crystal, functional, remark, activation barrier with respect to the separately adsorbed reactants [eV]
surface reaction RhCl(CO)2* + Si* ⟶ Rh(CO)2* + SiCl* on the Rh(111) slab, rev-vdW-DF2, this method missed its lab check, 0.42
Langmuir–Hinshelwood step cyclo[C(CHCH)CHCHCHCHCH](a) + O(a) → cyclo[C(CHCH)CCHCHCHCH](a) + OH(a) over Ru(10-15), RPBE//rev-vdW-DF2, -, 2.04
surface reaction MoO2F2* + Zn* ⟶ MoO2F* + ZnF* on the Mo(110) slab, r2SCAN+rVV10//rev-vdW-DF2, "the same calculation in rev-vdW-DF2 missed its lab check; the saddle is only one stage's, and another may be higher; a lower path, on which other bonds change too, may exist; the barrier may be too low, as DFT didn't follow the whole path; DFT didn't follow the whole path", 0.87
the reaction H2O* + F* → HF* + OH* on Ir(111), rev-vdW-DF2, "this method missed its lab check; the saddle is only one stage's, and another may be higher; DFT didn't follow the whole path; the top lies below the separated reactants or products", 0.30